| Compound | System | Theory | Largest wavenumber from the one-atom partial Hessian (rest of the lattice frozen) [cm⁻¹] |
|---|---|---|---|
| 4H-SiC | pair made of substitutional P on the Si site and substitutional Ti on the Si site, 4H polytype, charge +1, C1 symmetry, atom: the defect's P, with 4 C as neighbours | RPBE at r²SCAN's lattice | 525 |